DFT-r2SCAN run on Sn6Cu8Li15 (#225) finished: hyperbolic window width ΔE = 0.00 eV, chroma C* = 17, CIE L* = 78, CIELAB a* = -1, b* color value (+ yellow, − blue) = 17, minimum plasma frequency over polarization directions = 3.92 eV
DFT-r2SCAN run on Cu3NiY4Si4 (#187) finished: hyperbolic window width ΔE = 0.00 eV, chroma C* = 27, CIE L* = 76, CIELAB a* = -1, b* color value (+ yellow, − blue) = 27, minimum plasma frequency over polarization directions = 1.05 eV
DFT-r2SCAN run on PdAsS (Pnma) finished: hyperbolic window width ΔE = 0.00 eV, chroma C* = 10, CIE L* = 62, CIELAB a* = 3, b* color value (+ yellow, − blue) = -10, minimum plasma frequency over polarization directions = 2.48 eV
DFT-r2SCAN run on ZrP2 (#62) finished: hyperbolic window width ΔE = 0.00 eV, chroma C* = 3, CIE L* = 74, CIELAB a* = 0.00, b* color value (+ yellow, − blue) = -3, minimum plasma frequency over polarization directions = 1.57 eV
r²SCAN+rVV10 run on Cu3Sc2KP4 (#156) finished: hyperbolic window width ΔE = 0.21 eV, chroma C* = 5, CIE L* = 65, CIELAB a* = -2, b* color value (+ yellow, − blue) = 4, minimum plasma frequency over polarization directions = 0.12 eV
r²SCAN+rVV10 run on 1T-NiTe2 (#164) finished: hyperbolic window width ΔE = 0.00 eV, chroma C* = 11, CIE L* = 87, CIELAB a* = -3, b* color value (+ yellow, − blue) = 10, minimum plasma frequency over polarization directions = 4.90 eV
DFT-r2SCAN run on Ir3Si (#140) finished: hyperbolic window width ΔE = 0.00 eV, chroma C* = 3, CIE L* = 80, CIELAB a* = 3, b* color value (+ yellow, − blue) = -2, minimum plasma frequency over polarization directions = 2.50 eV
r²SCAN+rVV10 run on 1T-ZrTe2 finished: hyperbolic window width ΔE = 0.01 eV, chroma C* = 20, CIE L* = 66, CIELAB a* = 12, b* color value (+ yellow, − blue) = 16, minimum plasma frequency over polarization directions = 1.09 eV
DFT-r2SCAN run on Ni2BaS2 (#139) finished: hyperbolic window width ΔE = 0.00 eV, chroma C* = 7, CIE L* = 62, CIELAB a* = -1, b* color value (+ yellow, − blue) = 7, minimum plasma frequency over polarization directions = 0.73 eV
r²SCAN+rVV10 run on BaTl2 (P63/mmc) finished: hyperbolic window width ΔE = 0.00 eV, chroma C* = 8, CIE L* = 84, CIELAB a* = 1, b* color value (+ yellow, − blue) = 7, minimum plasma frequency over polarization directions = 1.33 eV
DFT-r2SCAN run on Lu3CSb (#221) finished: hyperbolic window width ΔE = 0.00 eV, chroma C* = 13, CIE L* = 67, CIELAB a* = 9, b* color value (+ yellow, − blue) = 9, minimum plasma frequency over polarization directions = 4.96 eV
DFT-r2SCAN run on AlPtLi2 (#216) finished: hyperbolic window width ΔE = 0.00 eV, chroma C* = 7, CIE L* = 90, CIELAB a* = 1, b* color value (+ yellow, − blue) = 7, minimum plasma frequency over polarization directions = 7.56 eV
DFT-r2SCAN run on Cu2GeTe3 (#44) finished: hyperbolic window width ΔE = 0.00 eV, chroma C* = 4, CIE L* = 64, CIELAB a* = -3, b* color value (+ yellow, − blue) = -2, minimum plasma frequency over polarization directions = 1.21 eV
r²SCAN+rVV10 run on HgLi3Se (#129) finished: hyperbolic window width ΔE = 0.52 eV, chroma C* = 12, CIE L* = 74, CIELAB a* = -4, b* color value (+ yellow, − blue) = 12, minimum plasma frequency over polarization directions = 0.72 eV
DFT-r2SCAN run on NiAs-type PtSb (P63/mmc) finished: hyperbolic window width ΔE = 0.00 eV, chroma C* = 6, CIE L* = 86, CIELAB a* = -1, b* color value (+ yellow, − blue) = 6, minimum plasma frequency over polarization directions = 6.48 eV
DFT-r2SCAN run on InPdCa (#62) finished: hyperbolic window width ΔE = 0.00 eV, chroma C* = 2, CIE L* = 79, CIELAB a* = 2, b* color value (+ yellow, − blue) = 0.00, minimum plasma frequency over polarization directions = 3.71 eV
DFT-r2SCAN run on SnSc2P (#166) finished: hyperbolic window width ΔE = 0.00 eV, chroma C* = 1, CIE L* = 73, CIELAB a* = 1, b* color value (+ yellow, − blue) = 0.00, minimum plasma frequency over polarization directions = 2.28 eV
DFT-r2SCAN run on Tl5Na3Sb (#193) finished: hyperbolic window width ΔE = 0.00 eV, chroma C* = 3, CIE L* = 87, CIELAB a* = 2, b* color value (+ yellow, − blue) = 1, minimum plasma frequency over polarization directions = 3.86 eV
DFT-r2SCAN run on SnCd3Li2Sb4 (#123) finished: hyperbolic window width ΔE = 0.00 eV, chroma C* = 2, CIE L* = 95, CIELAB a* = 0.00, b* color value (+ yellow, − blue) = 1, minimum plasma frequency over polarization directions = 6.25 eV
DFT-r2SCAN run on Ru3Th7 (#186) finished: hyperbolic window width ΔE = 0.00 eV, chroma C* = 5, CIE L* = 85, CIELAB a* = 0.00, b* color value (+ yellow, − blue) = 5, minimum plasma frequency over polarization directions = 1.80 eV
r²SCAN+rVV10 run on Co2Y2I (#194) finished: hyperbolic window width ΔE = 0.17 eV, chroma C* = 1, CIE L* = 72, CIELAB a* = 0.00, b* color value (+ yellow, − blue) = 1, minimum plasma frequency over polarization directions = 0.46 eV
DFT-r2SCAN run on Pt3Lu4 (#123) finished: hyperbolic window width ΔE = 0.00 eV, chroma C* = 25, CIE L* = 83, CIELAB a* = -7, b* color value (+ yellow, − blue) = 25, minimum plasma frequency over polarization directions = 4.58 eV
DFT-r2SCAN run on Na7Pd2As (C2/m) finished: hyperbolic window width ΔE = 0.00 eV, chroma C* = 10, CIE L* = 84, CIELAB a* = -3, b* color value (+ yellow, − blue) = 9, minimum plasma frequency over polarization directions = 1.94 eV
DFT-r2SCAN run on Co3LuB2 (#191) finished: hyperbolic window width ΔE = 0.00 eV, chroma C* = 7, CIE L* = 76, CIELAB a* = 4, b* color value (+ yellow, − blue) = 5, minimum plasma frequency over polarization directions = 2.66 eV